Calculated properties

DFT-PBEsol run on Pb2Ag2Bi2Se3S3 [Pm] finished: formation energy = -0.3 eV per atom
DFT (LDA) run on Pt4Se [P-421c] (remark: doubtful: it includes the strain energy of another functional's geometry) finished: formation energy = 0.2 eV per atom
WC run on Cd4PbS5 [R3m, rhombohedral] (remark: doubtful: it includes the strain energy of another functional's geometry) finished: formation energy = -0.6 eV per atom
MACE-MPA-0 (machine-learned potential) run on UCu2Si2 [P4/nmm, tetragonal] finished: formation energy = -0.2 eV per atom
DFT-PBEsol run on Cd3Pb2Se5 [Imm2, orthorhombic] finished: formation energy = -0.4 eV per atom
PET-MAD-S 1.6 (machine-learned potential) run on Ag12Sn3Au [Fmm2, orthorhombic] finished: formation energy = 0.0 eV per atom
DFT-r2SCAN run on Ti2TaMoNi2 [P4mm, tetragonal] finished: formation energy = -0.2 eV per atom
DFT-HSE06 run on MgZn3Hg2S6 [P1, triclinic] finished: formation energy = -0.8 eV per atom
DFT (LDA) run on InGa2NAsP [Pm, monoclinic], Pm order with 67% unlike pairs (remark: doubtful: it includes the strain energy of another functional's geometry) finished: formation energy = -0.3 eV per atom
DFT-HSE06 run on AuIn2 [I4/mcm, tetragonal] finished: formation energy = -0.2 eV per atom [lab value: AuIn2 (Fm-3m): formation enthalpy -18 kcal/mol, or -0.26 eV/atom (298.15 K)]
DFT-r2SCAN run on MgCd2Ni2O5 [Cm] finished: formation energy = -1.3 eV per atom
DFT-PBEsol run on LaFe2Zn2C [P4/mmm, tetragonal] finished: formation energy = -0.2 eV per atom
vdW-DF2 run on TiMoSe2Te2 [C2/m] finished: formation energy = -0.5 eV per atom
GAM run on LiGaGeSe4 [I-4, tetragonal] finished: formation energy = -0.6 eV per atom
GAM run on Sc2InN [R-3m, rhombohedral] finished: formation energy = -0.8 eV per atom
MACE-MPA-0 (machine-learned potential) run on Nb3Mo2VC2N4 [Cm] finished: formation energy = -0.6 eV per atom